With LDA, we obtain for Ge5SSe2Te2 (space group Cm) (remark: doubtful: it includes the strain energy of another functional's geometry) a formation energy from the elements of -0.18 eV/atom.
With PBEsol, we obtain for monoclinic BaS₃Se (space group P2₁/m, monoclinic) a formation energy from the elements of -0.84 eV/atom.
Calculations on monoclinic C₃Si₇Sn₂ (space group Cm, monoclinic) with LDA (remark: doubtful: it includes the strain energy of another functional's geometry) yield a formation energy from the elements of 0.41 eV/atom.
Calculations on Si3CGe2 (space group I-4m2) with PBEsol yield a formation energy from the elements of 0.29 eV/atom.
When SiTi (Pnma) is measured, the formation enthalpy is -39.2 kcal/mol (orthorhombic). Calculations on B27 SiTi with PBEsol (remark: doubtful: it includes the strain energy of another functional's geometry) yield a formation energy from the elements of -0.85 eV/atom.
When AlNi (B2, Pm-3m) is measured, the formation enthalpy is -120 kJ/mol. With PET-OMat-S (machine-learned potential), we obtain for cubic AlNi (space group P2₁3, cubic) a formation energy from the elements of -0.64 eV/atom.
With PBEsol, we obtain for trigonal Cd₃SSe₂ (space group P3̄m1, trigonal) a formation energy from the elements of -0.48 eV/atom.
With rVV10, we obtain for a two-dimensional crystal of monoclinic BiSb₂ScTe₆ (space group Cm, monoclinic) (1 ML) a formation energy from the elements of -0.32 eV/atom.
Calculations on Sn2SSe3 (space group C2/m) with r2SCAN+D3(BJ) (remark: doubtful: it includes the strain energy of another functional's geometry) yield a formation energy from the elements of -0.48 eV/atom.
With PBEsol+D3(BJ), we obtain for orthorhombic GeO₄Sn (space group Immm, orthorhombic) (remark: doubtful: it includes the strain energy of another functional's geometry) a formation energy from the elements of -1.78 eV/atom.
With PBEsol, we obtain for monoclinic Ni₃Sb₂Sn₂ (space group C2/m, monoclinic) (remark: doubtful: it includes the strain energy of another functional's geometry) a formation energy from the elements of -0.25 eV/atom.
With PBE, we obtain for monoclinic C₅GeSi₆ (space group Pm, monoclinic) a formation energy from the elements of 0.32 eV/atom.